First-principles data

O6 Pt2 Rh1 Zn1 (Cmmm) by r2SCAN+D3(BJ) -> density of states within about 0.4 eV of the Fermi level 0.206 states/eV per atom, spin polarisation near the Fermi level -54.01 %, largest spin moment on one atom 0.313 μB
Ag1 Mg1 O2 (Cmmm) by GGA-PBEsol -> formation energy -1.43 eV per atom
VMoAs4 (Cm), (010) surface, 4.9 Å film by r2SCAN meta-GGA -> surface energy 1.53 J/m²
In4 Mn1 Ru3 Sn4 (P4) by r2SCAN meta-GGA (remark: doubtful: it includes the strain energy of another functional's geometry) -> formation energy -0.09 eV per atom
Cd1 Sn2 Te3 (I4/mmm), substitutional bismuth impurity at the tin site, 1 in 10 by PET-OMAD-S (machine-learned potential) -> substitution energy 0.26 eV
Cu2 O8 Sr5 (I4/mmm), substitutional calcium impurity at the strontium site (site 2 of 2), 1 in 15 by r2SCAN+rVV10+SOC -> substitution energy -0.20 eV
Mo1 Pd1 Pt6 (P4/mmm), substitutional gold impurity at the platinum site (next to 4 Pd and 8 Pt), 1 in 24 by HSE06 hybrid DFT -> density of states within about 0.4 eV of the Fermi level 0.690 states/eV per atom
Pd2 Sb2 Sr1, (100)-oriented slab, about 14 Å thick, with Cu for the outermost Pd by HISS -> density of states within about 0.2 eV of the Fermi level 0.310 states/eV per atom
Ca6 O8 Ti1 (Fm-3m), substitutional nitrogen impurity at the oxygen site (5-fold site), 12.5% N by GGA-PBEsol -> calculated widest gap near the Fermi level 2.701 eV, calculated gap between filled and empty levels 0.000 eV
Ag1 Mg2 Sc3 (P4/mmm) by r2SCAN meta-GGA -> formation energy -0.13 eV per atom
URuSi (Pnma) by HSE06 hybrid DFT (remark: doubtful: the cells may be in different spin or electronic states, so their differences needn't come from the stated change) -> density of states within about 0.4 eV of the Fermi level 0.901 states/eV per atom
Ca1 Mg8 Pd4 (C2/m), substitutional europium impurity at the calcium site, 1 in 4 by GGA-PBEsol -> lattice constant a 10.93 Å, lattice constant b 9.351 Å, lattice constant c 5.629 Å, mean distance from the doped site to its 20 nearest neighbours 3.470 Å, change in volume per atom 0.156 %
NiAs-type TiS, substitutional zirconium impurity at the titanium site, 1 in 18 by MS-PBEl (remark: doubtful: it includes the strain energy of another functional's geometry) -> substitution energy -0.09 eV
C2 Hf1 Ta1 (R-3m), neutral tantalum on the hafnium site, 28-atom cell, from the pure elements by r2SCAN meta-GGA -> formation energy 1.08 eV
H6 Pt1 Sr2(110) surface (Cmce), 7.7 Å film by r2SCAN meta-GGA -> ionization potential 4.05 eV
Ba1 K2 S4 Th1 (P2/m), substitutional niobium impurity at the thorium site, 1 in 4 by GGA-PBEsol -> substitution energy 4.18 eV